Computed values

Q: What does r²SCAN give for Ga2GeO4 (Ama2)?
A: The formation energy from the elements is -1.8 eV atom⁻¹.